Calculated properties

r2SCAN + transition-state theory predicts that interstitial H in amorphous In-Ga-Zn oxide (In:Ga:Zn = 4:2:3) (168-atom sample no. 6) (remark: a learned potential made the glass; not checked against measurements) has a kinetic isotope effect for diffusion, D_H/D_D, at 100 °C of 1.4 and a kinetic isotope effect for diffusion, D_H/D_D, at 300 °C of 1.3.

HSE06 gives a-In2O3 with interstitial O (site hosting a peroxo group at defect charge 0, each O bound to two In (2.12, 2.20 Å for one and 2.17, 2.21 Å for the other), Fermi level at the bottom of the conduction band, with respect to 1/2 O2) (remark: a learned potential made the glass; not checked against measurements, and a related check on crystals missed; a single hole may be bound too weakly; one site in one model; includes a lasting rearrangement of the glass) an E_f (q = -1) of 0.73 eV.